Simulation summary

According to a mean-field microkinetic model on optB88-vdW//rev-vdW-DF2 (worse than guessing on published processes), thermal ALD growth of Ir on the Ir(211) substrate with an Ir(MeCp)(chd) half-cycle followed by the O2 half-cycle (doses: 10 Pa for 2 s then 100 Pa for 10 s, with 5 s purges, chd: 1,3-cyclohexadiene) (remark: this model missed its lab check; every site acts as a step edge in the model; the precursor already loosens a ligand as it lands; the model has no sink for the precursor's carbon, so any that stays limits growth; crowding rests on a rough rule; unlimited, CVD-like growth from an endless supply of gas, with solid C favoured) has a net areal density of Ir atoms added per cycle at 100 °C of 3800 atoms/nm², a net areal density of Ir atoms added per cycle at 200 °C of 150 atoms/nm² and a net areal density of Ir atoms added per cycle at 300 °C of 390 atoms/nm².

At the level of a mean-field microkinetic model on optB88-vdW//rev-vdW-DF2 (worse than guessing on published processes), thermal ALD of IrAl on Al/Ir-terminated IrAl(110) from Ir(Me-amd)(CO)2, then Al(CH3)2Cl, then H2 (doses: 10 Pa for 2 s then 100 Pa for 10 s then 100 Pa for 10 s, with 5 s purges, Me-amd: N,N'-dimethylacetamidinate) (remark: this model missed its lab check; growth from the precursor alone may be false; the precursor already loosens a ligand as it lands; the model has no sink for the precursor's carbon, so any that stays limits growth; no growth of IrAl, with solid Al2O3 favoured; that may be false, as this functional puts deposition too far uphill) shows a net areal density of Ir atoms added per cycle at 100 °C of 0.14 atoms/nm².